PBEsol on HSE06 geometries gives a pair made of a Fe-for-Ga substitution and an O-for-N substitution in GaN (charge +1, spin 5/2, about Cs symmetry, nucleus: Ga with 4 N at 1.94 to 1.95 Å, 3.2 Å from the atom with the most spin, mean of 2 alike) (remark: the isotropic part lacks core polarization) a gallium-69 contact hyperfine constant of 10.3 MHz and a Ga-69 dipolar hyperfine constant A_dip (A∥ = A_iso + 2A_dip) of 1.46 MHz. r2SCAN on HSE06 geometries gives Li on Ga's site next to Ti on Ga's site in β-Ga2O3 (C2/m) (charge 0, spin 1/2, on the Ga site with 4 O at a mean 1.84 Å and the Ga site with 6 O at a mean 2.00 Å, about C1 symmetry, nucleus: Ga with 4 O at 1.82 to 1.89 Å, 1.89 Å from the atom with the most spin) (remark: the isotropic part lacks core polarization; in a test radical the isotropic part was over 25% off the all-electron value) a gallium-69 contact hyperfine constant of -83.0 MHz and a Ga-69 dipolar hyperfine constant A_dip (A∥ = A_iso + 2A_dip) of 1.44 MHz.